Calculated properties

According to r²SCAN, Zr2Ni3Ge (P63/mmc) has a mean Bader basin volume (Zr) of 13.9 Å³, a mean Bader basin volume (Ni) of 14.0 Å³ and a mean Bader basin volume (Ge) of 16.3 Å³.